DFT results

Calculations on the reaction Y-O-H* + GaMe3 → Y-O-GaMe2* + CH4 (next cycle's ligand exchange; following O-H* + YCp3 → O-Y(C5H5)2* + CpH and then O-Y(C5H5)2* + H2O → O-Y(C5H5)(OH)* + CpH and then O-Y(C5H5)(OH)* + H2O → O-Y(OH)2* + CpH; the grafted Y is bonded to three O and one OH of the surface) on low-cristobalite SiO₂(101) carrying 4.9 single (Q³) SiOH groups per 100 Å² (1.63 nm² cell) with rev-vdW-DF2//r2SCAN+rVV10 (remark: r2SCAN+rVV10 missed its lab check on barriers; a surface group had already gained or lost an atom, unlike in the equation; the starting fragment isn't quite the equation's) yield an activation barrier (from the adsorbed state) of 1.28 eV, a transition-state energy (relative to the separated reactants) of 0.07 eV and a reverse barrier (from the adsorbed products) of 1.53 eV.